Simulation summary

crystal, functional, remark, zero-frequency dielectric constant
"a-AlYOxNy (Al:Y = 92:8, O:N = 73:27)", r²SCAN, a learned potential made the glass, 9.89